Within PBEsol on HSE06 geometries, Mg on In's site next to P on In's site in zinc-blende InP in F-43m (charge 0, spin 1/2, about C1 symmetry, nucleus: P with 1 P at 2.27 Å and 3 In at 2.61 to 2.68 Å, 4.0 Å from the atom with the most spin) is found to have a net unpaired spin inside the atomic Voronoi polyhedron of 0.068 electrons.
the reaction Cu(hfac)(cod)* → Cu(cod)* + hfac* on Al-terminated θ-CuAl2(001) precovered with 21.9 Cu per nm² (1.83 nm² cell, cod: 1,5-cyclooctadiene, hfac: hexafluoroacetylacetonate) was studied in harmonic transition-state theory on optB88-vdW//rev-vdW-DF2 (remark: the same calculation in rev-vdW-DF2 missed its lab check on clean surfaces' barriers; the saddle has no imaginary mode on a rigid slab; the surface itself rearranges; counts from the reactant's rearranged layer; the layer is metastable; an earlier saddle may be higher; may be too fast, as any rise to the separated fragments isn't counted), where its log10 of the reactive uptake coefficient per gas-surface collision at T = 300 °C equals 0.0.
Within PBEsol on HSE06 geometries, the Al_Hf-Al_Zr complex in HfZrO4 in Pc (polar orthorhombic phase, Hf and Zr in alternate (001) planes, charge -1, spin 1/2, about C1 symmetry, nucleus: O with 1 Al at 1.95 Å, 1 Hf at 2.04 Å and 1 Zr at 2.17 Å, 2.46 Å from the atom with the most spin) (remark: this charge is never the stable one) is found to have an a_iso(¹⁷O) of -15.6 MHz, an anisotropic ¹⁷O hyperfine coupling constant b (A∥ = a + 2b) of -26.7 MHz, an electric quadrupole interaction constant eQV_zz/h of O-17 of -1.75 MHz and a net unpaired spin inside the atomic Voronoi polyhedron of 0.170 electrons.
O-site F in amorphous Ga-Zn mixed oxide ([Ga]:[Zn] = 1:2) (site-averaged value) was studied in DD-PBE0 (remark: a learned potential made the glass; not checked against measurements; some of its traps are shallow in r2SCAN, and may ionise in a larger cell), where its (+/-) CTL below the CBM equals 0.11 eV.
the reaction Rh(EtCp)(chd)* → Rh(chd)* + (EtCp)* on Rh(111) precovered with 7.6 O per nm² (1.57 nm² cell, chd: 1,3-cyclohexadiene) was studied in optB88-vdW//rev-vdW-DF2 (remark: the same calculation in rev-vdW-DF2 missed its lab check on clean surfaces' barriers; the layer has a lower arrangement that the search missed; counts from the reactant's rearranged layer; the top may be too high, as its layer is in a higher form than the reactant's; the search may have missed a lower arrangement of the layer; the clean surface's value is doubtful; DFT didn't follow the whole path; it binds differently on the clean surface), where its change in apparent activation energy relative to the clean surface, both measured from the gas phase equals 0.82 eV.
Within r2SCAN on HSE06 geometries, the Mg_Hf-Si_Hf complex in HfO2 in Pca2_1 (charge -3, spin 1/2, about C1 symmetry, nucleus: O with 1 Si at 1.68 Å and 2 Hf at 2.17 to 2.21 Å, 1.68 Å from the atom with the most spin) (remark: the electron may be partly the host's own) is found to have a net unpaired spin inside the atomic Voronoi polyhedron of 0.066 electrons.
CH3CH2I* → CH3CHI* + H*, Ir(111), 2.5 Me-amd nm⁻² precoverage (1.61 nm² cell, Me-amd: N,N'-dimethylacetamidinate) was studied in rev-vdW-DF2 (remark: this method missed its lab check on clean surfaces' barriers; the clean surface's cell may differ in width), where its change in apparent activation energy relative to the clean surface, both measured from the gas phase equals 0.67 eV.
Within HSE06 ΔSCF on r2SCAN geometries, a Ga atom (with a share of the trapped electrons; neighbours O at 1.85, 1.85 and 1.89 Å; nearest metal Ga at 2.38 Å; 4.75 Å from the defect) at interstitial H (charge -1; as a hydroxyl; nearest metals Ga at 2.4 Å, Zn at 2.5 Å, Ga at 2.7 Å, Zn at 2.8 Å and Ga at 2.9 Å) in Ga-Zn-O in the amorphous phase (Ga:Zn at. ratio 2:1) (remark: not checked against measurements; a learned potential made the glass; metals trap two of the electrons; includes a lasting rearrangement of the glass; without the cell's charged background, about 0.2 eV higher per unit of positive charge) is found to have a core-electron binding energy shift ΔCEBE of Ga 2p from the Ga mean in the defect-free film of -0.53 eV.